DFT results

Crystal  System  Theory  Remark  Result
H abstraction from N2H4* by Me-amd* yielding NH2NH* and HMe-amd* on the (111) surface of copper  HMe-amd: N,N'-dimethylacetamidine, Me-amd: N,N'-dimethylacetamidinate  harmonic transition-state theory on r2SCAN+rVV10//rev-vdW-DF2  the same calculation in rev-vdW-DF2 missed its lab check on barriers  log10 of the forward rate coefficient in s⁻¹ per surface site at 200 °C, for unit coverages of the reactants 7.5; log10 of the forward rate coefficient in s⁻¹ per surface site at 300 °C, for unit coverages of the reactants 8.1; log10 of the forward rate coefficient in s⁻¹ per surface site at 400 °C, for unit coverages of the reactants 8.5; log10 of the reverse rate constant in s⁻¹ at 300 °C, per site at unit coverages 9.3
Ta(CH3OH)(NH2)* → Ta(NH2)* + CH3OH* on the N-terminated ε-TaN(10-11) surface  -  harmonic transition-state theory on rev-vdW-DF2  this method missed its lab check on barriers  decadic logarithm of the forward rate coefficient in s⁻¹ at 200 °C 6.3; decadic logarithm of the forward rate coefficient in s⁻¹ at 300 °C 7.7; decadic logarithm of the forward rate coefficient in s⁻¹ at 400 °C 8.6; log10 of the reverse rate constant in s⁻¹ at 300 °C, per site at unit coverages 6.6
the reaction HCHO* → HCO* + H* on Mo/Si-terminated tetragonal MoSi2(110)  -  harmonic transition-state theory on RPBE//rev-vdW-DF2  -  decadic logarithm of the forward rate coefficient in s⁻¹ at 200 °C 8.2; decadic logarithm of the forward rate coefficient in s⁻¹ at 300 °C 9.1; decadic logarithm of the forward rate coefficient in s⁻¹ at 400 °C 9.8; log10 of the reverse rate constant in s⁻¹ at 300 °C, per site at unit coverages 8.3; log10 of the reactive sticking coefficient at 300 °C -0.2
reaction Rh(acac)(cod)* → Rh(CH3C(O)CHC(CH2)O)(cod)* + H* on Rh(111) precovered with 3.8 NH per nm²  1.57 nm² cell, acac: acetylacetonate, cod: 1,5-cyclooctadiene  harmonic transition-state theory on optB88-vdW//rev-vdW-DF2  the same calculation in rev-vdW-DF2 missed its lab check on clean surfaces' barriers; the barrier may be too high, as the path starts above the reactants' lowest state; may be too fast, as any rise to the separated fragments isn't counted  decadic logarithm of the forward rate coefficient in s⁻¹ at 200 °C 5.4; decadic logarithm of the forward rate coefficient in s⁻¹ at 300 °C 6.7; decadic logarithm of the forward rate coefficient in s⁻¹ at 400 °C 7.7